Computed values

compound; space group; system; method; remark; substitution energy [eV]
ordered Zr0.5Ti0.5Te2; P2/m, #10; Ca(Ti), sublattice concentration 1/4; MS-B86bl; doubtful: it includes the strain energy of another functional's geometry; -0.04
Ni3Sb; Pm-3n, #223; Bi(Sb), sublattice concentration 1/8; r2SCAN+SOC; doubtful: it includes the strain energy of another functional's geometry; 1.40
MgBi2Te4; -; Sn substituting for Bi in a sheet, 1 in 8; DFT-PBEsol; doubtful: it includes the strain energy of another functional's geometry; 0.24
TiTaC; R3m, #160; Zr(Ta) (site 1 of 2), sublattice concentration 1/8; DFT-HSE06; -; 0.02
Ti4VGe3; C2/c, #15; Mn(V), sublattice concentration 1/4; DFT-PBEsol; -; 0.25
LiNbO2; P63/mmc, #194; Al(Li), sublattice concentration 1/8; DFT-HSE06; doubtful: it includes the strain energy of another functional's geometry; 4.28
Ca3Ga5; P21/m, #11; Ge(Ga) (site 1 of 3), sublattice concentration 1/20; PET-OMAD-S (machine-learned potential); -; -0.38
TaWV2S8; P-6m2, #187; N(S) (site 4 of 4), sublattice concentration 1/24; rVV10; -; 1.74
Y5SnS4; I4/m; C substituting for S, 1 in 12; PET-OMat-S (machine-learned potential); -; 2.75
Pt3Si; Pnma, #62; Zn(Pt) (site 2 of 2), sublattice concentration 1/24; DFT-PBEsol; -; 0.40
Sr4IrO6; R-3c, #167; Te(Ir), sublattice concentration 1/4; BEEF-vdW; doubtful: it includes the strain energy of another functional's geometry; -1.05
AgInSe2; R-3m, #166; Au(In), sublattice concentration 1/7; optB88-vdW; doubtful: it includes the strain energy of another functional's geometry; 1.24
ordered Hf0.5Zr0.375Ti0.125; Pmn21, #31; Na(Zr) (site 1 of 2), sublattice concentration 1/12; DFT-HSE06; -; 2.15
MnRhBi3; C2/m, #12; Re(Mn) (10-fold site), sublattice concentration 1/6; PET-OMat-S (machine-learned potential); -; 2.20
ZnMn3O7; R-3, #148; Li(Zn), sublattice concentration 1/4; DFT-r2SCAN; not the ground state; 0.58
TiPt4Se10; P-3m1; Ga substituting for Pt (site 1 of 2), 1 in 12; HSE06+D3(BJ); doubtful: it includes the strain energy of another functional's geometry; -0.32